DFT results

According to DD-PBE0 on HSE06 geometries, Cr incorporated on the Si sublattice in orthorhombic N₂OSi₂ in Cmc2₁ (charge +1, spin 1/2, about C1 symmetry, nucleus: N with 1 Cr at 1.75 Å and 2 Si at 1.77 Å, 1.75 Å from the atom with the most spin) has a ¹⁴N Fermi contact hyperfine constant of -13.3 MHz, a ¹⁴N dipolar HFCC A_dip (A∥ = A_iso + 2A_dip) of -6.67 MHz, a ¹⁴N NQCC of 0.46 MHz and an atomic spin population (Voronoi partitioning) of -0.124 electrons.

According to r²SCAN on HSE06 geometries, the complex formed by Mg incorporated on the Al sublattice and Ge incorporated on the Al sublattice in 2H-AlN (charge +1, spin 1/2, about Cs symmetry, nucleus: N with 4 Al at 1.88 to 1.90 Å, 2.9 Å from the atom with the most spin) (remark: in a test radical the isotropic part was over 25% off the all-electron value) has a ¹⁴N Fermi contact hyperfine constant of 3.64 MHz and a ¹⁴N dipolar HFCC A_dip (A∥ = A_iso + 2A_dip) of 3.54 MHz.